Simulation summary

manganese titanium tantalum oxide (MnTiTaO6) (P42nm) | r²SCAN+U | electrons per atom (filled shells, O 2p) 4.9 | band centre from the valence band top (filled shells, O 2p) -3.69 eV
K3Ac3HfS8 (R-3m) | r²SCAN+rVV10 | volume 31 Å³ per atom
Nb-In-Sn compound Nb12InSn3 (Pmmm) | r2SCAN | volume 19 Å³ per atom
Y-Pt-Cu compound Y2PtCu (P21/m) | r2SCAN | mean Bader basin volume (Y) 16.4 Å³ | mean Bader basin volume (Pt) 31.7 Å³ | mean Bader basin volume (Cu) 23.1 Å³
lanthanum aluminum sulfide (La3Al5S12) (Ia-3d) | r²SCAN shifted to the HSE06 gap | refractive index at long wavelengths 2.37 | electronic permittivity 5.64 | refractive index at 589 nm 2.48 | Abbe number 17 | onset of direct absorption at 1 per μm 3.42 eV | calculated onset above band gap 0.46 eV
Ni3RhIr2 (Fddd) | r2SCAN | states at the Fermi level per eV per atom of its element (Ni 3d) 1.10 | states at the Fermi level per eV per atom of its element (Rh 4d) 1.18 | states at the Fermi level per eV per atom of its element (Ir 5d) 1.01
potassium copper zirconium sulfide (KCuZrS3) (Cmcm) | r2SCAN | mean electron mass 0.90 electron masses
strontium silver tantalum sulfide (SrAgTaS4) (P21/m) | r²SCAN+rVV10 | electrons per atom (filled shells, Ag 4d) 9.9 | band centre from the valence band top (filled shells, Ag 4d) -2.90 eV | electrons per atom (filled shells, Ta 5d) 3.7 | electrons per atom (filled shells, S 3p) 4.8 | band centre from the valence band top (filled shells, S 3p) -2.32 eV
strontium silver oxide (Sr3Ag2O5) (Immm) | r2SCAN | colour CIELAB (L*) 50 | colour CIELAB (a*) 12 | colour CIELAB (b*) 11 | colour CIELAB (C*) 16
rubidium barium bromide (RbBaBr3) (Pnma) | r²SCAN + SOC | valence spin splitting 0.00 meV | valence spin splitting coefficient α 0.00 eV Å | conduction spin splitting 0.00 meV | conduction spin splitting coefficient α 0.00 eV Å
Cu2HgGeSe2S2 (C2) | r2SCAN | mean Bader charge (Cu) 0.49 e | mean Bader charge (Hg) 0.50 e | mean Bader charge (Ge) 1.15 e | mean Bader charge (Se) -0.56 e | mean Bader charge (S) -0.76 e
Sc3ZrC2Te2 (P3m1) | r2SCAN | wavelength (dip in reflectance) 420 nm | reflectance (dip in reflectance) 34 %
sodium cerium actinium telluride (Na2CeAcTe4) (P2/m) | r²SCAN+rVV10 | field gradient Vzz (Ac) 4.52 ×10²¹ V/m² | field gradient's asymmetry (Ac) 0.49
RbCdCl2F (P4/mmm) | HSE06 | calculated band gap 3.9 eV
NaPbMgCl6 (P-31c) | r²SCAN+rVV10 | net moment 0.1 μB per atom
zinc manganese oxide (Zn2Mn3O8) (Pmn21) | r²SCAN+U | mean Bader charge (Zn) 1.41 e | mean Bader charge (Mn) 2.00 e | mean Bader charge (O) -1.10 e